MgIrO4 (Pnc2), S substituting for O (next to 2 Ir and 1 Mg), 1 in 16 | r²SCAN | lattice constant a: 5.255 Å | lattice constant b: 4.422 Å | lattice constant c: 5.654 Å | mean distance from the doped site to its 3 nearest neighbours: 2.050 Å | change in volume per atom: 3.456 %
monoclinic ordered Mg<sub>0.4</sub>Cd<sub>0.6</sub>Te (#8), Mn-for-Cd substitution (site 1 of 3), 1 out of 9 | optPBE-vdW | net spin moment of the cell: 5.002 μB | largest spin moment on one atom: 4.210 μB